Computed values

Task: estimate the MACE-MPA-0+D3(BJ) (machine-learned potential) result for LaPbAlTiO6 (space group F-43m) (+3% uniaxial strain along [001], other dimensions held).
Answer: energy relative to the unstrained cell 9.254 meV/atom and uniaxial stress, positive in tension 8.105 GPa